DFT results

* reaction of Si(NH2)2(OH)-N(SiH3)2 (Si3N4 cluster model) with two HF in water to break the Si–N bond, 3 additional explicit water molecules, 1 M preassociated etchant, associative pathway: PBE0-D3(BJ)/SMD//B3LYP-D4 (remark: this method missed its lab check) Gibbs energy of the reactant complex relative to the separated reactants (25 °C) -9.5 kJ/mol, Gibbs energy of the first transition state relative to the separated reactants (Si-F forms and H transfer, 25 °C) 14.0 kJ/mol, Gibbs energy of the first intermediate relative to the separated reactants (adduct, 25 °C) -31.4 kJ/mol, Gibbs energy of the second transition state relative to the separated reactants (2 H transfers, 25 °C) -23.0 kJ/mol, Gibbs energy of the second intermediate relative to the separated reactants (adduct, 25 °C) -69.6 kJ/mol, Gibbs energy of the third transition state relative to the separated reactants (Si-F forms, 25 °C) -39.9 kJ/mol
* SiF2 adsorbed on Pt(111): detailed balance with unit sticking on optB88-vdW//rev-vdW-DF2 (remark: the same calculation in rev-vdW-DF2 missed its lab check on binding energies) log10 of the desorption rate constant in s⁻¹ (200 °C) -16.9, log10 of the desorption rate constant in s⁻¹ (300 °C) -11.0, log10 of the desorption rate constant in s⁻¹ (400 °C) -6.9